DFT results

A sheet of gallium selenide (GaSe) (two layers, turned 180°, Se over Ga) was studied in PBE+D3(BJ), where its electron affinity equals 3.97 eV.